* NiCu2Li (P4/mmm), on the lattice of NiCu2Zn: DFT (PBEsol) net magnetic moment μ 0.00 μB per atom
* trigonal Mn3Co6Ga2Ge (#164), -1.5% uniaxial strain along [11-20]: DFT (PBE) (remark: doubtful) net magnetic moment μ 1.09 μB per atom